Calculated properties

Compound	Case	Method	Remark	Height of the mobile cation above the layer's middle at s = 0.24 Å [Å]	Height of the mobile cation above the layer's middle at s = 0.47 Å [Å]	Height of the mobile cation above the layer's middle at s = 0.71 Å [Å]	Height of the mobile cation above the layer's middle at s = 0.94 Å [Å]	Height of the mobile cation above the layer's middle at s = 1.17 Å [Å]	Height of the mobile cation above the layer's middle at s = 1.42 Å [Å]
one-layer-thick CuInP$_2$S$_6$ sheet with a CuInP$_2$S$_6$-type crystal structure	at -4% biaxial strain, uniform polarization reversal at fixed lattice, starting with the dipole pointing up, s is the path length over all atoms	r²SCAN+rVV10	not checked against measurements	1.10	0.88	0.66	0.44	0.23	0.00